PBEsol on r2SCAN geometries predicts that the recoil ejection of H from the surface of α-cristobalite SiO2(101) with 4.9 OCH3 per nm² (1.63 nm² slab at 0 K, outermost H launched along the outward normal, 1 bond to substrate C) (remark: not checked against measurements) has a frozen-atom removal energy (to take neutral H far away with every atom frozen) of 4.87 eV.
PBEsol on r2SCAN geometries gives the recoil ejection of Cl from the surface of Si(100)-(2×1), with one H on each dimer atom, then modified (added HCl: 0.8 per nm²) (kick along the outward normal to the Cl atom, which has 1 Cl-Si bond to the surface and is outermost, 1.18 nm² cell at 0 K) (remark: the same calculation in r2SCAN missed its lab check on differences between elements' cohesive energies) a frozen-atom removal energy (to take neutral Cl far away with every atom frozen) of 4.41 eV.
r2SCAN+rVV10 on r2SCAN geometries predicts that the recoil ejection of Cl from the surface of chlorine-terminated Si₀.₅Ge₀.₅ (100) in the 2×1 reconstruction with singly capped dimer atoms (1.22 nm² slab at 0 K, Cl launched along the outward normal from 0.11 Å below the top atom, 1 bond to substrate Si) (remark: not checked against measurements) has a frozen-atom removal energy (to take neutral Cl far away with every atom frozen) of 4.20 eV.
RPBE on r2SCAN geometries predicts that the recoil ejection of O from the surface of bare α-Al2O3(0001) (kick 25° from the outward normal at a random open azimuth to the O atom, which has 3 O-Al bonds to the surface and lies 0.14 Å below the highest atom, 1.37 nm² cell at 0 K) (remark: not checked against measurements) has a frozen-atom removal energy (to take neutral O far away with every atom frozen) of 8.45 eV.
RPBE on r2SCAN geometries gives the recoil ejection of Al from the surface of clean Al(100) surface (kick 25° from the outward normal at a random open azimuth to the Al atom, which has 8 Al-Al bonds to the surface and is outermost, 1.27 nm² cell at 0 K) (remark: the same calculation in r2SCAN missed its lab check on differences between elements' cohesive energies) a frozen-atom removal energy (to take neutral Al far away with every atom frozen) of 3.66 eV.
r2SCAN meta-GGA predicts that the recoil ejection of N from the surface of rearranged form of amorphous Si3N4 with F and NH (kick along the outward normal to the N atom, which has 3 N-Si bonds to the surface and lies 1.35 Å below the highest atom, 1.16 nm² cell at 0 K) (remark: not checked against measurements; a learned potential made the glass) has a frozen-atom removal energy (to take neutral N far away with every atom frozen) of 9.56 eV.
r2SCAN+rVV10 on r2SCAN geometries predicts that the recoil ejection of O from the surface of rearranged form of bare monoclinic HfO2(001) (kick 25° from the outward normal at a random open azimuth to the O atom, which has 2 O-Hf bonds to the surface and is outermost, 1.06 nm² cell at 0 K) (remark: not checked against measurements) has a frozen-atom removal energy (to take neutral O far away with every atom frozen) of 9.76 eV.
PBEsol on r2SCAN geometries predicts that the recoil ejection of C from the surface of bare WC(0001), ending in W (T = 0 K, cell area A = 0.88 nm², outward recoil ⊥ surface, C bound to 6 substrate W atoms, height −1.35 Å relative to the topmost atom) (remark: not checked against measurements) has a frozen-atom removal energy (to take neutral C far away with every atom frozen) of 11.10 eV.